## Co2Ge (P4/nmm), substitutional In impurity at the Ge site, site fraction 1/8
r²SCAN results
DOS near E_F (about ±0.4 eV): 0.773 states/eV per atom
electron spin polarization in an energy window around E_F: -44.41 %
net spin magnetic moment per cell: 21.94 Bohr magnetons
largest atomic spin magnetic moment: 1.601 Bohr magnetons